DFT results

Task: estimate the DFT (r2SCAN) result for Cs2PdSb2 (cesium palladium antimonide) in No. 63.
Answer: average volume per atom 40.0 Å³/atom

Q: What does hybrid DFT (HSE06) give for rubidium triiodide in No. 62?
A: The theoretical minimum direct band gap is 2.69 eV.

Task: estimate the DFT (r2SCAN) result for Cs2Sc2Sn3O10 in C2/m.
Answer: G 44 GPa and Young's modulus 116 GPa

Task: estimate the HSE06, on the structure from r2SCAN result for calcium magnesium nitride in No. 164.
Answer: HSE06 electronic dielectric constant 4.93

Q: What does r2SCAN+D4 give for GeI6Pt in No. 148?
A: The ΔHf is -0.19 eV/atom.

Task: estimate the DFT (PBE) result for Li3Ge in P63/mmc.
Answer: average volume per atom 17.1 Å³/atom

Q: What does r2SCAN+U give for Li6Mn5O12 (lithium manganese oxide) in No. 5?
A: The average volume per atom is 9.0 Å³/atom.

Q: What does r2SCAN+U give for CaNi3O6 (calcium nickel oxide) in No. 12?
A: The ΔHf is -1.42 eV/atom.

Q: What does scattering in proportion to the density of states in r2SCAN with spin-orbit coupling give for Ba4HfTi3O12 (barium hafnium titanium oxide) in No. 160 (temperature: 300, doping: 20)?
A: The n-type Seebeck coefficient S (n = 10²⁰ cm⁻³, T = 300 K, scattering rate ∝ DOS) is -162 μV K⁻¹ and the Seebeck coefficient at 300 K and a hole concentration of 10²⁰ cm⁻³ (scattering rate proportional to the DOS) is 290 μV K⁻¹.

Q: What does DFT (r2SCAN) give for Sr3V2H2O5 in I4/mmm?
A: The highest magnetic moment on any atom is 1.35 μB, the spontaneous magnetization is 0.00 T and the unsigned degree of spin polarisation at EF is 0.0 %.

Task: estimate the DFT (r2SCAN) result for CaBe(CO3)2 in I-42d.
Answer: average volume per atom 10.2 Å³/atom

Q: What does DFT (PBE) give for intermetallic MnCo2Ga2 in No. 164?
A: The average volume per atom is 13.6 Å³/atom.

Q: What does r2SCAN+rVV10 give for Ta2Te (tantalum telluride) in No. 129?
A: The ρ is 12.58 g/cm³, the ΔE vs. competing phases is -3 meV atom⁻¹, the cohesion energy is 6.65 eV/atom and the D(EF) is 0.82 per eV per atom.

Task: estimate the r2SCAN+U result for Co2F5OSb in No. 2.
Answer: ΔHf -2.20 eV/atom

Q: What does DFT (r2SCAN) give for ordered Sn0.6Ge0.4O2 in No. 14?
A: The net magnetic moment μ is 0.00 Bohr magnetons per atom.

Task: estimate the rev-vdW-DF2 result for Pb3GeTe4 in R-3m.
Answer: ΔHf -0.30 eV/atom